a-TiO₂ (4.1 OH/nm²), reaction O-H* + Hf(MeCp)2Me(OMe) → O-Hf(MeCp)2Me* + MeOH (Hf(MeCp)2Me(OMe) = methoxo(methyl)bis(methylcyclopentadienyl)hafnium), 1.46 nm² supercell, gas pressure 10 Pa
functional: transition-state theory on optB88-vdW//r2SCAN+rVV10
remark: r2SCAN+rVV10 missed its lab check on sticking probabilities; one patch of a glass that a learned potential made; with estimated vibrations
Arrhenius activation energy of the reaction from the adsorbed state (250 °C): 0.33 eV
log10 of the rate constant of the reaction from the adsorbed state in s⁻¹ (250 °C): 11.3
log10 of the reverse rate constant in s⁻¹ (250 °C): 9.6
log10 of the reaction probability per collision (250 °C): 0.0

amorphous oxide with a metal composition of In:Ga:Zn = 1:4:1, O atom (neighbours Zn at 1.89 Å (which has 4 O), Ga at 2.03 Å (5 O), Ga at 2.29 Å (5 O); H at 0.995 Å; 1.0 Å from the defect) at interstitial H (charge 0; as a hydroxyl; nearest metals Ga at 2.1 Å, Ga at 2.4 Å, Zn at 2.4 Å, Ga at 2.6 Å and Ga at 3.3 Å)
functional: DFT-r2SCAN
remark: a learned potential made the glass; it may ionize in a larger cell; this form is never the stable one in HSE06
net s spin on the atom (in its PAW sphere): 0.008 electrons
net p spin on the atom (in its PAW sphere): 0.058 electrons

amorphous InGaZnO4 (cooled at 270 K/ps), O atom (neighbours Ga at 1.87 Å (which has 5 O), In at 2.05 Å (5 O), In at 2.14 Å (6 O); 1.94 Å from the defect) at an O vacancy (charge +2; the missing O was bonded to 3 In; nearest metals In at 2.3 Å, In at 2.5 Å, In at 2.7 Å, In at 3.2 Å and Ga at 3.5 Å)
functional: r2SCAN with half a core hole
remark: such values missed their lab check; a learned potential made the glass
shift of the onset of the O K-edge absorption (relative to the same atom without the defect): -1.53 eV
shift of the centroid of the O K-edge absorption (relative to the same atom without the defect): 0.04 eV

β-silicon nitride, O-P pair (O_{N}–P_{Si}), charge -2, on the N site with 3 Si at 1.73 Å, atom: Si with 1 O at 1.63 Å and 3 N at 1.73 to 1.75 Å, 1.6 Å from the defect
functional: r2SCAN ΔSCF
remark: such values missed their lab check; the frozen core may make Si's shifts 10 to 20% too large
core-level Si 2p binding-energy shift (relative to the perfect crystal): -0.49 eV
initial-state part of the Si 2p shift (relative to the perfect crystal): -0.61 eV
final-state (screening) part of the Si 2p shift (relative to the perfect crystal): 0.12 eV